| crystal | symmetry | theory | theoretical smallest direct gap from G0W0 with spin-orbit coupling [eV] | theoretical offset of the smallest direct gap above the band gap in G0W0 with SOC [eV] |
|---|---|---|---|---|
| anticotunnite Li2O | - | G0W0 from r2SCAN | 9.06 | 0.00 |
| AlP | P-3m1 | G0W0 from r2SCAN | 2.81 | 1.00 |
| WSeCl4 | I4 | G0W0 from r2SCAN (with r2SCAN's spin-orbit coupling added) | 3.30 | 0.05 |
| SiC | Pbca | G0W0 from r2SCAN | 4.25 | 0.39 |
| RuW2Se4 | P-1 | G0W0 from r2SCAN (with r2SCAN's spin-orbit coupling added) | 1.03 | 0.09 |
| MgBeTe2 | I-42d | G0W0 from r2SCAN (with r2SCAN's spin-orbit coupling added) | 3.27 | 0.00 |
| Ba4Ta2S9 | P2/c | G0W0 from r2SCAN (with r2SCAN's spin-orbit coupling added) | 2.73 | 0.17 |
| cubic Mg3N2 | - | G0W0 from r2SCAN | 3.29 | 0.00 |
| Mg3CdS4 | Pm-3m | G0W0 from r2SCAN (with r2SCAN's spin-orbit coupling added) | 2.83 | 0.89 |
| K5Bi4InSe2S8 | R-3m | G0W0 from r2SCAN (with r2SCAN's spin-orbit coupling added) | 1.72 | 0.02 |
| ZnTa2O6 | Pbcn | G0W0 from r2SCAN (with r2SCAN's spin-orbit coupling added) | 5.21 | 0.00 |
| LiScHf4Zr15O39 | P1 | G0W0 from r2SCAN (with r2SCAN's spin-orbit coupling added) | 2.70 | 0.00 |
| LiTiO2F | C2/m | G0W0 from r2SCAN | 6.06 | 0.01 |
| K7LiPb8O12 | R3 | G0W0 from r2SCAN (with r2SCAN's spin-orbit coupling added) | 2.82 | 0.02 |
| BeHgGe2As4 | I-4 | G0W0 from r2SCAN (with r2SCAN's spin-orbit coupling added) | 0.79 | 0.00 |
| CaPbS2 | P4/mmm | G0W0 from r2SCAN (with r2SCAN's spin-orbit coupling added) | 0.58 | 0.00 |